{"formula": "CdZrN2", "sg": "No. 141", "case": "+1.5% uniaxial strain parallel to [001]", "xc": "HSEsol", "calculated smallest direct gap [eV]": 2.523}
{"formula": "TaTi3P4", "sg": "No. 5", "case": "external pressure of 8 GPa", "xc": "PET-OMat-S (machine-learned potential)", "volume [Å³ per atom]": 14.8}
{"formula": "SrSn2NiF8", "sg": "No. 10", "case": "lattice parameters set to SrCo2NiF8 values", "xc": "DFT-PBEsol", "net moment [μB per atom]": 0.17}
{"formula": "CsKNa2Cd4P4", "sg": "No. 107", "xc": "N12", "remark": "doubtful", "hole mass (harmonic mean over directions) [m_e]": 0.575}